H_i in a-InGaZnO4 (quench rate 3 K/ps) (168-atom cell, configuration 7, Fermi energy at the conduction band edge, ½H2 reference) was studied in HSE06 (relaxed in HSE06) (remark: a learned potential made the glass; not checked against measurements), where its E_form (q = +1, most stable site) equals -0.71 eV, its lowest formation energy over sites at charge -1, considering only hydride configurations at -1 equals 0.67 eV and its ΔEf of OH adjacent to two trapped electrons at its lowest-energy site (q = -1) equals 0.13 eV.